An O atom (bonded to 1 In and 3 Zn; 3.76 Å from the defect) at an O vacancy (charge 0; the missing O was bonded to 2 In and 2 Zn; nearest metals In at 1.7 Å, Zn at 1.7 Å, In at 2.4 Å, Zn at 2.7 Å and Zn at 3.1 Å) in amorphous 5:1:6 indium-gallium-zinc oxide was studied in LAK on r²SCAN geometries (remark: such values missed their lab check; a learned potential made the glass), where its C_Q (e²qQ/h) of ¹⁷O equals -1.34 MHz. Within LAK on r²SCAN geometries, an O atom (bonded to 1 In and 2 Zn at 1.89 to 2.06 Å) in amorphous 3:2:1 indium-gallium-zinc oxide (melt-quench model no. 3, without defects) (remark: such values missed their lab check; a learned potential made the glass) is found to have a C_Q (e²qQ/h) of ¹⁷O of 5.95 MHz. An O atom (bonded to 3 Ga; 2.94 Å from the defect) at an O vacancy holding one H (charge +1; as H on metal; the missing O was bonded to 1 In and 2 Ga; nearest metals Ga at 1.7 Å, Ga at 1.8 Å, In at 2.6 Å, Ga at 3.3 Å and In at 3.7 Å) in amorphous indium gallium oxide with an atomic In:Ga ratio of 1:5 was studied in r²SCAN (remark: such values missed their lab check; a learned potential made the glass), where its C_Q (e²qQ/h) of ¹⁷O equals 4.91 MHz and its electric field gradient asymmetry parameter equals 0.08. An O atom (bonded to 4 Zn; 4.00 Å from the defect) at interstitial H (charge -1; as a hydroxyl; nearest metals Zn at 2.2 Å, Zn at 2.4 Å, Zn at 2.4 Å, Zn at 2.4 Å and Zn at 2.7 Å) in amorphous Ga-Zn oxide (Ga:Zn = 1:2) was studied in LAK on r²SCAN geometries (remark: such values missed their lab check; a learned potential made the glass; metals trap two of the electrons, and in HSE06 such forms are almost never as stable as charge +1; includes a lasting rearrangement of the glass), where its C_Q (e²qQ/h) of ¹⁷O equals 3.45 MHz. An O atom (bonded to 2 Ga and 1 Zn; 3.55 Å from the defect) at an O vacancy holding one H (charge -1; as H on metal; the missing O was bonded to 1 In, 1 Ga and 1 Zn; nearest metals Ga at 1.5 Å, In at 1.8 Å, Zn at 2.3 Å, In at 3.4 Å and Ga at 3.6 Å) in amorphous 1:4:1 indium-gallium-zinc oxide was studied in r²SCAN (remark: such values missed their lab check; a learned potential made the glass; metals trap two of the electrons, and in HSE06 such forms are almost never as stable as charge +1), where its C_Q (e²qQ/h) of ¹⁷O equals 6.12 MHz and its electric field gradient asymmetry parameter equals 0.37. An O atom (bonded to 3 In and 1 Zn; 3.27 Å from the defect) at an O vacancy holding one H (charge -1; as H on metal; the missing O was bonded to 4 In; nearest metals In at 2.0 Å, In at 2.2 Å, In at 2.3 Å, In at 2.6 Å and Zn at 3.5 Å) in amorphous In-Zn oxide (In:Zn = 2:1) was studied in LAK on r²SCAN geometries (remark: such values missed their lab check; a learned potential made the glass; it may ionize in a larger cell; metals trap two of the electrons, and in HSE06 such forms are almost never as stable as charge +1; the sign means little, as η is near 1), where its C_Q (e²qQ/h) of ¹⁷O equals 1.57 MHz. Within HSE06 on r²SCAN geometries, an O atom (bonded to 2 In and 1 Ga; 3.82 Å from the defect) at interstitial H (charge +1; as a hydroxyl; nearest metals Zn at 2.4 Å, In at 2.7 Å, In at 2.7 Å, Zn at 2.9 Å and Zn at 3.0 Å) in amorphous 2:1:3 indium-gallium-zinc oxide (remark: such values missed their lab check; a learned potential made the glass) is found to have a C_Q (e²qQ/h) of ¹⁷O of 5.11 MHz. An O atom (bonded to 2 In and 2 Ga at 1.99 to 2.48 Å) in amorphous indium gallium oxide with an atomic In:Ga ratio of 2:1 (melt-quench model no. 8, without defects) was studied in LAK on r²SCAN geometries (remark: such values missed their lab check; a learned potential made the glass), where its C_Q (e²qQ/h) of ¹⁷O equals 2.28 MHz. An O atom (bonded to 1 In and 3 Ga at 1.86 to 2.34 Å) in amorphous indium gallium oxide with an atomic In:Ga ratio of 1:2 (melt-quench model no. 6, without defects) was studied in LAK on r²SCAN geometries (remark: such values missed their lab check; a learned potential made the glass; the sign means little, as η is near 1), where its C_Q (e²qQ/h) of ¹⁷O equals -3.28 MHz. Within HSE06 on r²SCAN geometries, an O atom (bonded to 1 In and 2 Zn; 2.90 Å from the defect) at an O vacancy (charge +2; the missing O was bonded to 4 In; nearest metals In at 1.7 Å, In at 2.5 Å, In at 2.7 Å, In at 2.7 Å and Zn at 3.5 Å) in amorphous indium zinc oxide with an atomic In:Zn ratio of 1:1 (remark: such values missed their lab check; a learned potential made the glass; the structure isn't a minimum in HSE06) is found to have a C_Q (e²qQ/h) of ¹⁷O of 5.07 MHz. Within HSE06 on r²SCAN geometries, an O atom (bonded to 2 Ga and 1 Zn; 3.79 Å from the defect) at an O vacancy with one H 2.9 Å away (charge -1; as H on metal; the missing O was bonded to 3 In; the metals nearest to the vacant site are In at 1.9 Å, In at 1.9 Å, In at 2.0 Å, Zn at 2.9 Å and Ga at 3.5 Å) in non-crystalline InGaZnO$_4$ formed by cooling at 3 kelvin per picosecond (remark: such values missed their lab check; a learned potential made the glass; metals trap two of the electrons, and in HSE06 such forms are almost never as stable as charge +1; includes a lasting rearrangement of the glass) is found to have a C_Q (e²qQ/h) of ¹⁷O of 3.24 MHz. Within LAK on r²SCAN geometries, an O atom (bonded to 3 Ga at 1.85 to 1.95 Å) in amorphous gallium zinc oxide with an atomic Ga:Zn ratio of 2:1 (melt-quench model no. 7, without defects) (remark: such values missed their lab check; a learned potential made the glass) is found to have a C_Q (e²qQ/h) of ¹⁷O of 4.98 MHz. Within r²SCAN with semicore states, an O atom (bonded to 1 In and 3 Zn at 2.01 to 2.17 Å) in amorphous indium zinc oxide with an atomic In:Zn ratio of 1:2 (melt-quench model no. 6, without defects) (remark: such values missed their lab check; a learned potential made the glass) is found to have a C_Q (e²qQ/h) of ¹⁷O of -1.03 MHz. An O atom (bonded to 3 In at 2.00 to 2.22 Å) in amorphous In2O3 (defect-free, quenched sample 7) was studied in LAK on r²SCAN geometries (remark: such values missed their lab check; a learned potential made the glass; the sign means little, as η is near 1), where its C_Q (e²qQ/h) of ¹⁷O equals 4.50 MHz. Within HSE06 on r²SCAN geometries, an O atom (bonded to 3 Ga; 2.80 Å from the defect) at an O vacancy (charge 0; the missing O was bonded to 2 Ga and 1 Zn; nearest metals Ga at 1.2 Å, Ga at 1.6 Å, Zn at 2.5 Å, Ga at 3.1 Å and Ga at 3.3 Å) in amorphous gallium zinc oxide with an atomic Ga:Zn ratio of 5:1 (remark: such values missed their lab check; a learned potential made the glass) is found to have a C_Q (e²qQ/h) of ¹⁷O of 6.44 MHz. Within HSE06 on r²SCAN geometries, an O atom (bonded to 3 In; 3.88 Å from the defect) at an O vacancy (charge 0; the missing O was bonded to 2 In and 2 Zn; nearest metals Zn at 1.5 Å, In at 1.9 Å, In at 2.3 Å, Zn at 2.3 Å and Zn at 3.5 Å) in amorphous 3:1:1 indium-gallium-zinc oxide (remark: such values missed their lab check; a learned potential made the glass; it may ionize in a larger cell) is found to have a C_Q (e²qQ/h) of ¹⁷O of 4.03 MHz.